{"formula": "Pd3NiGe4 (palladium nickel germanide)", "sg": "Pm", "xc": "r2SCAN", "average bond length from Ge to its 6 closest atoms [Å]": 2.542}
{"formula": "Ti2W3N5", "sg": "P-6m2", "case": "neutral W vacancy (site 1 of 2), 40-atom cell, from the pure elements", "xc": "r2SCAN", "ΔE_f [eV]": 2.81}
{"formula": "CuBSSe", "sg": "I212121", "xc": "PET-OMat-S (machine-learned potential)", "bulk modulus K [GPa]": 99}
{"formula": "(010) AlGaAsSb surface", "sg": "Pmc21", "case": "14.4 Å film", "xc": "HSE12s", "electron affinity (EA) [eV]": 4.07}
{"formula": "YPo", "sg": "Fm-3m", "case": "(001) surface, 12.5 Å film", "xc": "TM", "work function [eV]": 3.31}
{"formula": "Mg2ZrTiO6", "sg": "P21/c", "xc": "r2SCAN", "E_f [eV/atom]": -3.22}
{"formula": "NaMn3O6", "sg": "C2/m", "case": "(010) surface, 16.9 Å film", "xc": "r2SCAN", "work function [eV]": 4.23}
{"formula": "A15 triniobium germanide", "case": "scandium-for-niobium substitution, 4.17% Sc", "xc": "r2SCAN", "density of states N(E) averaged over approximately E_F ± 0.4 eV [states/eV per atom]": 1.001}
{"formula": "Ni3Si4 (nickel silicide)", "sg": "R-3m", "xc": "HISS", "density of states N(E) averaged over approximately E_F ± 0.4 eV [states/eV per atom]": 0.223}
{"formula": "(110) RbPS3 surface", "sg": "Immm", "case": "21.4 Å film", "xc": "SevenNet-l3i5+D3(BJ) (machine-learned potential)", "specific surface energy [J/m^2]": 0.17}
{"formula": "Cr3Ir intermetallic", "sg": "Pm-3n", "xc": "PBEsol+DMFT", "maximum PM-phase persistent d-shell moment [μB]": 0.466, "max. d-shell μ_inst [μB]": 2.061}
{"formula": "IrSn4", "sg": "C2/m", "case": "neutral Ir vacancy, 30-atom cell, Ir-rich", "xc": "r2SCAN", "ΔE_f [eV]": 1.90}
{"formula": "Nb2VPd9", "sg": "P4/mmm", "case": "Mo substituting for Nb, 1 in 4", "xc": "r2SCAN", "lattice constant a [Å]": 3.937, "cell length c [Å]": 11.73, "average of the 12 shortest interatomic distances from the doping site [Å]": 2.786, "volume change per atom [%]": -0.350}
{"formula": "K5F4Cl", "sg": "R-3m", "case": "neutral vacancy on the potassium sublattice (site 2 of 3), 40-atom cell, from the pure elements", "xc": "LDA", "remark": "doubtful: it includes the strain energy of another functional's geometry", "ΔE_f [eV]": 5.21}
{"formula": "Na2BaSiSe4", "sg": "I-42m", "case": "(100) surface, 11.1 Å film", "xc": "AM05", "electron affinity (EA) [eV]": 2.94}
{"formula": "Pt2NiCuAl6", "sg": "P3m1", "case": "(11-20) surface, 4.1 Å film", "xc": "HSE06", "remark": "doubtful: it includes the strain energy of another functional's geometry", "specific surface energy [J/m^2]": 1.55}
{"formula": "AsS2", "sg": "P21", "case": "germanium-for-sulfur substitution (site 1 of 8), 1 in 16", "xc": "PBEsol+D3(BJ)", "theoretical maximum bandgap in the neighbourhood of the Fermi energy [eV]": 0.604, "theoretical energy separation between the highest filled and lowest empty states [eV]": 0.604}
{"formula": "gallium orthoniobate", "sg": "Pnc2", "xc": "TASK", "theoretical lowest direct band-gap energy E_dir [eV]": 4.263}
{"formula": "VPd2Cu intermetallic", "case": "(110)-cut slab, about 8 Å thick, with Ni for the outermost Cu", "xc": "PBEsol", "average distance from each atom to its closest neighbor [Å]": 2.574, "thickness between the outermost atoms [Å]": 5.747, "nearest-neighbour distance from a substitution site to the rest of the slab [Å]": 2.536}
{"formula": "Mg7Pd2Ag intermetallic", "sg": "P3m1", "xc": "HSE06", "density of states N(E) averaged over approximately E_F ± 0.2 eV [states/eV per atom]": 0.349}
{"formula": "Co4PtNi intermetallic", "sg": "P6/mmm", "xc": "r2SCAN", "E_f [eV/atom]": -0.05}
{"formula": "In4NP3", "sg": "Amm2", "case": "silicon-for-indium substitution (next to 4 P), 1 in 16", "xc": "r2SCAN+D3(BJ)", "remark": "doubtful: it includes the strain energy of another functional's geometry", "energy of substitution [eV]": -0.73}
{"formula": "MgBeSe2 (magnesium beryllium selenide)", "sg": "P3m1", "xc": "r2SCAN", "theoretical energy band gap [eV]": 3.35}
{"formula": "cubic spinel cadmium indium oxide", "case": "neutral interstitial sodium atom, 28-atom cell, from the pure elements", "xc": "PBEsol", "ΔE_f [eV]": 0.31}